First-principles data

With r2SCAN meta-GGA, we obtain for Hf6CoTe2 in P-62m a ΔE_f of -0.47 eV/atom.

With r2SCAN meta-GGA, we obtain for Sc4MgRu2Ga in R-3m, no. 166 a ΔE_f of -0.48 eV/atom.

With r2SCAN meta-GGA, we obtain for Li3DyEr2S6 in C2/m a ΔE_f of -2.13 eV/atom.

Calculations on Li2InCrO4 in I-4m2, no. 119 with r2SCAN+U yield a ΔE_f of -2.15 eV/atom.

With r2SCAN+rVV10, we obtain for TlCu2Br8 in P-1, no. 2 a ΔE_f of -0.38 eV/atom.

With r2SCAN+rVV10, we obtain for PoI2Br6 in C2/c, no. 15 a ΔE_f of -0.28 eV/atom.

With r2SCAN+rVV10, we obtain for LiLaBi2 in P4/nmm, no. 129 a ΔE_f of -0.90 eV/atom.

Calculations on LiErGe in P-62m, no. 189 with r2SCAN meta-GGA yield a ΔE_f of -0.81 eV/atom.

With r2SCAN+rVV10, we obtain for Pu2Ti2O5Te2 in I4/mmm, no. 139 a ΔE_f of -2.81 eV/atom.

With r2SCAN meta-GGA, we obtain for LaMgCdGe2 in I-4m2, no. 119 a ΔE_f of -0.55 eV/atom.

Calculations on BaPt2Sb in R-3m, no. 166 with r2SCAN+rVV10 yield a ΔE_f of -0.77 eV/atom.

Calculations on KAgZrTeSeS in P21/m with r2SCAN+rVV10 yield a ΔE_f of -1.22 eV/atom.

Calculations on Ca2Mg12In7 in P-3, no. 147 with r2SCAN meta-GGA yield a ΔE_f of -0.22 eV/atom.

Calculations on Mg6ZnBi in Amm2, no. 38 with r2SCAN meta-GGA yield a ΔE_f of -0.01 eV/atom.

With r2SCAN meta-GGA, we obtain for Ca3Pd7P4 in C2/m a ΔE_f of -0.89 eV/atom.

With r2SCAN+rVV10, we obtain for CsLiLaCl5 in C2/c, no. 15 a ΔE_f of -2.48 eV/atom.

With r2SCAN meta-GGA, we obtain for Mg2FePd9 in P4/mmm a ΔE_f of -0.36 eV/atom.

With r2SCAN meta-GGA, we obtain for Ca3Rh4Sn4 in I-43m, no. 217 a ΔE_f of -0.69 eV/atom.

Calculations on Ca2IrPtN in P4/mmm, no. 123 with r2SCAN meta-GGA yield a ΔE_f of -0.78 eV/atom.

Calculations on dysprosium(III) iodate (Dy(IO3)3) in P21/c, no. 14 with r2SCAN meta-GGA yield a ΔE_f of -1.06 eV/atom. When Dy(IO3)3 (phase not stated) is measured, the formation enthalpy is -1377 kJ/mol, or -1.098 eV/atom (298.15 K).

With r2SCAN meta-GGA, we obtain for NdRu3B2 in P6/mmm a ΔE_f of -0.45 eV/atom.

With r2SCAN+rVV10, we obtain for Rb5KTe3 in C2/c, no. 15 a ΔE_f of -1.19 eV/atom.

Calculations on LiHo4Ge4 in Pnma, no. 62 with r2SCAN meta-GGA yield a ΔE_f of -0.94 eV/atom.

With r2SCAN+rVV10, we obtain for TlMo3Te3 in P63/m, no. 176 a ΔE_f of -0.34 eV/atom.

With r2SCAN meta-GGA, we obtain for MgPd2Al in P4/mmm, no. 123 a ΔE_f of -0.83 eV/atom.

Calculations on Pd5InAs in P4/mmm, no. 123 with r2SCAN meta-GGA yield a ΔE_f of -0.53 eV/atom.

Calculations on K3Ag(SO4)2 in P-3m1 with r2SCAN meta-GGA yield a ΔE_f of -1.76 eV/atom.

Calculations on Na3Sc3RuO8 in R-3m, no. 166 with r2SCAN meta-GGA yield a ΔE_f of -2.71 eV/atom.

With r2SCAN meta-GGA, we obtain for RbLiNpO3 in Cmcm, no. 63 a ΔE_f of -2.69 eV/atom.

Calculations on Rb3Cd2NiCl9 in P-3m1, no. 164 with r2SCAN+U+rVV10 yield a ΔE_f of -1.67 eV/atom.

With r2SCAN+rVV10, we obtain for Cs2AgYI6 in Fm-3m, no. 225 a ΔE_f of -1.44 eV/atom.

Calculations on AgTeSeCl in P21/c with r2SCAN+rVV10 yield a ΔE_f of -0.36 eV/atom.